DFT results

dissociation step *RhCl(CO)2 → *RhCl(CO) + *CO on B/Rh(211) with 10.3 B atoms per nm² already on the surface, lateral cell area: 1.07 nm²
functional: rev-vdW-DF2
stretched Rh-C bond length in the TS geometry (bond breaking): 2.65 Å
imaginary frequency of the transition state (magnitude, rigid slab): 82 cm-1
net atomic Bader charges summed over the adsorbate in the transition state: -0.70 e
zero-point energy correction to the forward activation energy: -0.01 eV